## CoRuP (space group Pnma)
HSE06 hybrid DFT results
computed E_g: 0.00 eV

## MgVO(PO₄) (space group P-1)
HSE06 hybrid DFT results
computed E_g: 2.41 eV

## Cs₂RbLaF₆ (space group P2₁/c)
HSE06 hybrid DFT results
computed E_g: 8.15 eV

## YScI4 (space group P2/m)
HSE06 hybrid DFT results
computed E_g: 0.00 eV

## RbKCuCl4 (space group P21/m)
HSE06 hybrid DFT results
computed E_g: 2.45 eV

## Sr₇SnN₆ (space group Pbcn)
HSE06 hybrid DFT results
computed E_g: 1.95 eV

## C7H12Cl3NO4S (space group P-1)
HSE06 hybrid DFT results
computed E_g: 3.94 eV

## layered double perovskite Cs₄CdSb₂Cl₁₂
HSE06 hybrid DFT results
computed E_g: 3.25 eV

## Ca2Pd12Si7 (space group P-3)
HSE06 hybrid DFT results
computed E_g: 0.00 eV

## Rb2Sc4O7 (space group P-31m)
HSE06 hybrid DFT results
computed E_g: 5.99 eV

## Sr₂AuO₂F (space group R-3m)
HSE06 hybrid DFT results
computed E_g: 3.89 eV

## KYSiS₄ (space group P2₁)
HSE06 hybrid DFT results
computed E_g: 3.87 eV

## UNi2 (space group P63/mmc)
r2SCAN meta-GGA results
computed E_g: 0.00 eV
experimental value: band gap = 0 eV (hexagonal Laves, a metal, no gap)

## Mg₆Ir (space group Cmcm)
r2SCAN meta-GGA results
computed E_g: 0.00 eV

## SrB₂S₄ (space group P2₁/c)
GW (G₀W₀@r2SCAN) results
computed E_g: 4.50 eV

## Nb₃Se₄ (space group C2/m)
HSE06 hybrid DFT results
computed E_g: 0.00 eV
experimental value: Nb3Se4 (Nb3Te4 type, P63/m): band gap = 0 eV (a metal, no gap)